{"formula": "GeSi2", "sg": "R-3m", "xc": "r²SCAN", "enthalpy of formation [eV/atom]": 0.02}
{"formula": "CsMnBi", "sg": "P4/nmm", "xc": "r2SCAN+rVV10", "net magnetic moment μ [μB per atom]": 0.00}
{"formula": "WMoO6", "sg": "P1", "xc": "r2SCAN+U", "calculated bandgap energy [eV]": 2.20}
{"formula": "CrB-type ScSi", "sg": "Cmcm", "xc": "r²SCAN", "average interband ε_2 from 800 to 2500 nm": 19.2, "spectrally averaged (700–1350 nm) volume-normalised absorption of a small nanosphere in water [μm² per μm³]": 7.7, "spectrally averaged (400–700 nm) volume-normalised absorption of a small nanosphere in water [μm² per μm³]": 12.8}
{"formula": "ScSbSe3", "sg": "Pnma", "xc": "HSE06", "calculated bandgap energy [eV]": 1.65}
{"formula": "2H-SiC", "sg": "P6_3mc", "case": "temperature: 300", "xc": "r²SCAN", "r2SCAN BTE lattice thermal conductivity along c at 300 K [W/(m K)]": 428.77, "experimental value": "SiC (4H, P63mc): thermal conductivity = 345 W/(m K) (single crystal, along c, 300 K, semi-insulating)"}
{"formula": "Ba3WO6", "sg": "I4_1/a", "case": "temperature: 200", "xc": "r2SCAN+U", "r²SCAN+U Boltzmann transport lattice thermal conductivity κ_lat along [001] at 200 K [W/(m K)]": 0.86}
{"formula": "Sr2Pt2Au", "sg": "Immm", "xc": "r2SCAN with the coupling to phonons", "Sommerfeld constant γ from r2SCAN [mJ/(mol K²)]": 4.84}
{"formula": "Na4Li(CN2)2(N3)", "sg": "I4/mmm", "xc": "r²SCAN", "optical dielectric constant": 2.78, "frequency of the lowest-lying optical mode [cm-1]": 106, "maximum phonon frequency ω_max at Γ (with NAC) [cm-1]": 2209, "Pekar factor 1/ε_∞ − 1/ε_0": 0.265}
{"formula": "Hf3Ti2NbN6", "sg": "C2/m", "xc": "isotropic Eliashberg theory in PBEsol", "superconducting critical temperature T_c from the isotropic Eliashberg equations [K]": 12.6}
{"formula": "CuZnAuSiTe4", "sg": "I-4", "case": "temperature: 600, bands: hse06, carriers: holes, doping: 19", "xc": "r2SCAN's bands fitted to HSE06's (with spin-orbit coupling)", "HSE06 band gap of the underlying bands, including spin–orbit coupling [eV]": 1.00}
{"formula": "CsRbCd3Te4", "sg": "Ima2", "xc": "r2SCAN+rVV10", "net magnetic moment μ [μB per atom]": 0.00}
{"formula": "Th3As4(110)", "sg": "P4/nmm", "xc": "r²SCAN", "work function Φ [eV]": 3.26}
{"formula": "Sr2Cu3Zn8Al6", "sg": "R-3m", "xc": "PBEsol", "enthalpy of formation [eV/atom]": -0.22}
{"formula": "CdAlGe3Si3AsS", "sg": "R3m", "case": "(11-20) surface", "xc": "r²SCAN", "surface energy [J/m²]": 1.03}
{"formula": "Ni2Al3Ge", "sg": "Pn-3m", "xc": "r²SCAN", "hyperbolic bandwidth [eV]": 0.00, "C* (CIE L*C*h)": 7, "lightness L*": 75, "CIE a*": -1, "b* value": -7, "lowest principal plasma energy [eV]": 6.35}
{"formula": "KCoO2", "sg": "P4/nmm", "case": "temperature: 300", "xc": "r2SCAN+U+rVV10", "remark": "without scattering by spins", "maximum directional κ_L at 300 K from the r2SCAN+U phonon Boltzmann transport equation [W/(m K)]": 11.08, "average lattice thermal conductivity of the isotopically pure crystal at 300 K (BTE, r2SCAN+U) [W/(m K)]": 9.40, "κ_L along a at 300 K (BTE, r2SCAN+U) [W/(m K)]": 11.08, "b-axis κ_L at 300 K from the phonon BTE with r2SCAN+U [W/(m K)]": 11.08, "r²SCAN+U Boltzmann transport lattice thermal conductivity κ_lat along [001] at 300 K [W/(m K)]": 5.85}
{"formula": "CaLa3Te4", "sg": "Pm-3m", "xc": "r2SCAN+rVV10", "net magnetic moment μ [μB per atom]": 0.00}
{"formula": "BeTe", "sg": "P6_3mc", "xc": "r2SCAN+rVV10", "ρ [g cm⁻³]": 5.07, "decomposition energy ΔE_d (compound minus competing phases) [meV/atom]": -459, "cohesive energy per atom [eV/atom]": 3.65, "experimental value": "BeTe (F-43m): cohesive energy = 3.43 eV per atom (heats of formation); BeTe (zincblende, F-43m): density = 5.09 g/cm³ (calculated (X-ray) density)"}
{"formula": "Sr3NdGe4O12", "sg": "Im-3m", "xc": "r2SCAN+rVV10", "width of the transparency window above the lowest plasmon [eV]": 4.40, "hyperbolic bandwidth [eV]": 0.00, "C* (CIE L*C*h)": 21, "lightness L*": 17, "CIE a*": -4, "b* value": -20}
{"formula": "Na3AgCu4O8", "sg": "C2/m", "case": "temperature: 300", "xc": "r2SCAN+U", "r²SCAN+U Boltzmann transport lattice thermal conductivity κ_lat along [001] at 300 K [W/(m K)]": 2.46}
{"formula": "TlCuHfS3(100)", "sg": "Pnma", "xc": "r²SCAN", "surface energy [J/m²]": 0.18}
{"formula": "Na4Cu2MnTiO8", "sg": "P-1", "xc": "r2SCAN+U", "calculated bandgap energy [eV]": 1.24}
{"formula": "LiBeP", "sg": "Pnma", "case": "start: r²SCAN, carriers: electrons", "xc": "G₀W₀@r2SCAN, with spin-orbit coupling where it matters, at 300 K", "electron DOS effective mass (G0W0) [m0]": 2.40}